{"formula": "HfAgCuIn", "sg": "F-43m", "case": "(110) surface, 6.9 Å film", "xc": "r2SCAN", "mean distance to the nearest neighbour [Å]": 2.754, "distance between the film's outermost nuclei [Å]": 5.265, "shortest distance between two atoms [Å]": 2.673}
{"formula": "Sr3TaNbO8", "sg": "R3m", "xc": "MS2", "formation energy [eV per atom]": -2.96}
{"formula": "Co3PtPd", "sg": "R3m", "case": "(11-20) surface, 9.2 Å film", "xc": "LDA", "density of states within about 0.2 eV of the Fermi level [states/eV per atom]": 1.176, "spin polarisation near the Fermi level [%]": -67.19, "largest spin moment on one atom [μB]": 1.962}
{"formula": "LaY₂Ga₆", "sg": "No. 162", "case": "point defect Sn_Ga, 1-in-18 replacement", "xc": "LDA", "remark": "doubtful: it includes the strain energy of another functional's geometry", "substitution energy [eV]": 0.29}
{"formula": "CaPtCuGa₂", "sg": "No. 129", "case": "(100)-oriented surface, 6.4-Å-thick slab", "xc": "r2SCAN+SOC", "work function [eV]": 3.94}
{"formula": "romarchite (SnO)", "case": "point defect Ag_Sn, 1-in-16 replacement", "xc": "AM05", "remark": "doubtful: it includes the strain energy of another functional's geometry", "substitution energy [eV]": 2.27}
{"formula": "Ca2SiGeO6", "sg": "Fm-3m", "xc": "MACE-MPA-0 (machine-learned potential)", "formation energy [eV per atom]": -2.63}
{"formula": "B8 AlP", "case": "point defect Sn_Al, 1-in-36 replacement", "xc": "HSE06", "substitution energy [eV]": 1.63}
{"formula": "YInSe3", "sg": "R3m", "xc": "mTASK", "theoretical band gap [eV]": 1.89}
{"formula": "In₆TeSeF₁₄", "sg": "No. 8", "xc": "B3LYP", "remark": "doubtful: it includes the strain energy of another functional's geometry", "energy of mixing from In3SeF7 and In3TeF7 in the P3m1 structure [meV/atom]": -0.102}
{"formula": "Sr₃GeO₅", "sg": "No. 140", "case": "point defect In_Ge, 1-in-4 replacement", "xc": "vdW-DF-C09", "remark": "doubtful: it includes the strain energy of another functional's geometry", "substitution energy [eV]": 3.27}
{"formula": "Ag7Al", "sg": "I4/mmm", "case": "(100) surface, 4.0 Å film", "xc": "EV93", "work function [eV]": 3.71}
{"formula": "TaNb₃S₁₀", "sg": "No. 1", "xc": "GW (G0W0 from PBE)", "theoretical band gap [eV]": 0.93}
{"formula": "Mn5Si3-type Nb₅Si₃", "case": "point defect In_Si, 1-in-12 replacement", "xc": "PBEsol", "density of states within about 0.4 eV of the Fermi level [states/eV per atom]": 0.622}
{"formula": "AgCoF₄", "sg": "No. 65", "case": "point defect Ir_Co, 1-in-4 replacement", "xc": "r2SCANh", "remark": "not the ground state", "theoretical gap between filled and empty levels [eV]": 0.000, "net spin moment of the cell [μB]": 12, "largest spin moment on one atom [μB]": 3.230}
{"formula": "La2AsTe", "sg": "P4/mmm", "xc": "HSE03", "density of states within about 0.2 eV of the Fermi level [states/eV per atom]": 0.338, "mean Fermi velocity [10⁵ m/s]": 7.869}
{"formula": "WO₂", "sg": "No. 70", "xc": "HSE06", "theoretical band gap [eV]": 0.00}
{"formula": "FeCoGa", "sg": "I4mm", "case": "neutral Fe vacancy, 27-atom cell, from the pure elements", "xc": "r2SCAN", "remark": "doubtful", "formation energy [eV]": 0.95}
{"formula": "RhCu4Al5", "case": "(110) film, about 9 Å thick ({310} on the underlying cubic axes)", "xc": "HSE06", "density of states within about 0.2 eV of the Fermi level [states/eV per atom]": 0.258}
{"formula": "SrAg₄In₈", "sg": "No. 12", "case": "point defect Hᵢ⁰, supercell of 26 atoms", "xc": "r2SCAN", "largest shift of a host atom [Å]": 0.163}
{"formula": "Y₂RuFe₃", "sg": "No. 194", "xc": "r2SCAN", "density of states within about 0.4 eV of the Fermi level [states/eV per atom]": 0.759, "spin polarisation near the Fermi level [%]": -40.84, "largest spin moment on one atom [μB]": 2.528}
{"formula": "SnGe₂Te₃", "sg": "No. 156", "case": "atomically thin sheet, 1 ML", "xc": "r2SCAN+rVV10", "remark": "doubtful", "work function [eV]": 3.71}
{"formula": "CaPdPtGe2", "sg": "P4/nmm", "xc": "PET-MAD-S 1.6 (machine-learned potential)", "bulk modulus [GPa]": 92}
{"formula": "Pb8Te7Se", "sg": "Fmm2", "xc": "PBEsol", "formation energy [eV per atom]": -0.35}